Computed values

ZrNiGe (P4/nmm) | r2SCAN meta-GGA | N(E) within ~0.2 eV of E_F 0.487 states/eV per atom | isotropically averaged Drude plasma energy 2.751 eV | Drude ħω_p (ab-plane component) 3.072 eV | free-carrier plasma energy in the c direction 1.957 eV | bulk resistivity × MFP, directional mean 19.49 10⁻¹⁶ Ω m² | resistivity–mean free path product in the basal plane 15.30 10⁻¹⁶ Ω m²
D022 Pt₃V (I4/mmm), uniaxial strain ε = +0.75% along [110] | r2SCAN meta-GGA | N(E) within ~0.2 eV of E_F 0.766 states/eV per atom | mean carrier speed at the Fermi energy 3.934 10⁵ m/s | spin polarization near the Fermi level 43.92 % | maximum local spin moment 1.346 μB | strain energy per atom 0.947 meV per atom | σ (uniaxial, tension positive) 2.613 GPa; vs lab value: unstrained Pt3V (phase not stated): ordered moment 1 μB (for V, 1.7 K, atomically ordered)